monoclinic Y2H2SeS3 in Pm, #6, -1.5% uniaxial strain along [010]; r2SCAN+D3(BJ); longest distance from Se to its first shell of neighbours 2.875 Å; mean transverse strain 0.347 %
orthorhombic AgScBaS2Se in Cmcm, #63, at 2 GPa; DFT-r2SCAN; longest distance from Se to its first shell of neighbours 2.759 Å; change in volume -3.382 %
Pb5SeTe4 in C2/m, +1% biaxial strain in the (010) plane; DFT-HSE06; longest distance from Se to its first shell of neighbours 3.168 Å; strain normal to the (010) plane -0.649 %
triclinic Ag2AcBSe3S in P1, #1; DFT-r2SCAN; longest distance from Se to its first shell of neighbours 2.086 Å
BaHgSe2 in Amm2, +2% uniaxial strain along [100]; DFT-r2SCAN; longest distance from Se to its first shell of neighbours 2.664 Å; mean transverse strain -0.529 %
Sc4AsSe3 in Cmmm, +3% biaxial strain in the (001) plane; DFT-r2SCAN; longest distance from Se to its first shell of neighbours 2.947 Å; strain normal to the (001) plane -1.986 %
monoclinic ScLaNa2SeS3 in Pm, #6, +1% biaxial strain in the (010) plane; DFT-r2SCAN; longest distance from Se to its first shell of neighbours 3.034 Å; strain normal to the (010) plane -0.520 %
monoclinic AgYCaSrSe4 in P2/m, #10, +0.8% biaxial strain in the (001) plane; DFT-r2SCAN; longest distance from Se to its first shell of neighbours 3.094 Å; strain normal to the (001) plane -0.731 %
Cd2Mg2S3Se in Pmm2, at 1 GPa; DFT-r2SCAN; longest distance from Se to its first shell of neighbours 2.621 Å; change in volume -1.661 %
Cd6Te5Se in Cm, +2.25% biaxial strain in the (010) plane; DFT-HSE06; longest distance from Se to its first shell of neighbours 2.737 Å; strain normal to the (010) plane -1.977 %
SiSSe in Ima2; HSE06+D3; longest distance from Se to its first shell of neighbours 2.268 Å
MgZnSSe in Pmm2; DFT-r2SCAN; longest distance from Se to its first shell of neighbours 2.540 Å